DFT results

According to rev-vdW-DF2, S1 Sb3 Se1 (Cmcm) has a volume per atom of 26.6 Å³ per atom. According to PBEsol, Nb2Mn3Mo (R-3m) has a volume per atom of 13.9 Å³ per atom. According to HSE06, Cu6AlGe (P4/mmm) has a volume per atom of 12.6 Å³ per atom. According to MACE-MPA-0 (machine-learned potential), Li7Mn5O12 (lithium manganese oxide) (P2/m) (under biaxial strain of -1% in the (100) plane) has a volume per atom of 9.1 Å³ per atom.